First-principles data

| Crystal | Symmetry | System | Method | Remark | Result |
|---|---|---|---|---|---|
| V2MnPd8 | - | (100) film, about 13 Å thick (on the ordered crystal's own axes), with Au for the outermost Pd | DFT-PBEsol | doubtful | mean distance to the nearest neighbour 2.578 Å; height between the outermost atoms 11.95 Å; distance from a replaced site to the nearest atom of the rest of the film 2.692 Å |
| InGa₂As₃(100) | C2 | 18.4 Å thin film | DFT-HSE06 | - | mean distance to the nearest neighbour 2.482 Å; distance between the film's outermost nuclei 16.89 Å; shortest distance between two atoms 2.417 Å |
| TiNiGe₂(100) | P4/nmm | 7.4 Å thin film | DFT-PBEsol | - | mean distance to the nearest neighbour 2.459 Å; distance between the film's outermost nuclei 5.830 Å; shortest distance between two atoms 2.282 Å |
| Hf₄ZnAlN₂(112̄0) | P6̄m2 | 4.8 Å thin film | DFT-r2SCAN | - | mean distance to the nearest neighbour 2.267 Å; distance between the film's outermost nuclei 3.160 Å; shortest distance between two atoms 2.068 Å |
| La4PdZn | P4/mcc | (101) surface, 9.3 Å film | DFT-PBEsol | - | mean distance to the nearest neighbour 2.961 Å; distance between the film's outermost nuclei 7.847 Å; shortest distance between two atoms 2.838 Å |
| AuO(110) | I4₁/a | 4.8 Å thin film | DFT-r2SCAN | - | mean distance to the nearest neighbour 2.002 Å; distance between the film's outermost nuclei 3.480 Å; shortest distance between two atoms 1.953 Å |
| V2Pd3 | I4/mmm | (110) surface, 5.7 Å film | DFT-r2SCAN | - | mean distance to the nearest neighbour 2.545 Å; distance between the film's outermost nuclei 3.998 Å; shortest distance between two atoms 2.491 Å |
| BaCa3Se4 | P4/mmm | (110) surface, 12.2 Å film | DFT-HSE06 | - | mean distance to the nearest neighbour 2.957 Å; distance between the film's outermost nuclei 9.837 Å; shortest distance between two atoms 2.876 Å |